Crystal & Symmetry & System & Theory & Distance from Ru to its nearest atom (at the core) [Å] & Löwdin charge of Ru (at the core) [e] & Distance of its best site from the core's centre [Å] & Excess Voronoi volume of its best site in the clean core [%] \\
\hline
Mo & Im-3m & Ru replacing Mo at a ⟨100⟩ dislocation of edge character, b = ⟨100⟩, line direction ⟨011⟩, slip plane (011), defect spacing of 8.9 Å along the line & DFT-PBEsol & 2.52 & 0.11 & 1.7 & -6.2 \\